First-principles data

We ran HSE on Ti_Si in beta-silicon nitride (charge q = -2, electron spin 1, symmetry ≈ Cs) and found that its integrated spin density summed over all N sites is 0.31 electrons, its integrated spin density summed over all Si sites is 0.22 electrons and its integrated spin density summed over all Ti sites is 1.47 electrons.

When Sb_Si in sinoite (disilicon dinitride oxide) (charge state 0, total spin 1/2, approximate point group C1) is calculated with r2SCAN on HSE06 geometries, the integrated spin density summed over all N sites is 0.35 electrons, the integrated spin density summed over all O sites is 0.25 electrons, the integrated spin density summed over all Sb sites is 0.38 electrons and the integrated spin density summed over all Si sites is 0.02 electrons.

When N_Si in diamond cubic silicon (Fd-3m) (charge state 0, total spin 1/2, approximate point group C3v) is calculated with r2SCAN on HSE06 geometries, the integrated spin density summed over all N sites is 0.07 electrons and the integrated spin density summed over all Si sites is 0.93 electrons.

We ran DD-PBE0 on HSE06 geometries on N_O-V_O in tetragonal rutile tin dioxide (net charge +2, spin state S = 1/2, defect symmetry ~C2v) and found that its integrated spin density summed over all N sites is 0.94 electrons, its integrated spin density summed over all O sites is 0.09 electrons and its integrated spin density summed over all Sn sites is -0.03 electrons.